| Compound | Space group | Case | Functional | Theoretical band gap [eV] |
|---|---|---|---|---|
| Ge3 Si1 | P-6m2, #187 | +2% axial strain along [0001] at fixed cross-section | r2SCAN+rVV10 | 0.3 |